{"formula": "NaAu4Ga2", "sg": "P21/c", "xc": "r2SCAN", "shear modulus [GPa]": 25, "Young's modulus [GPa]": 69}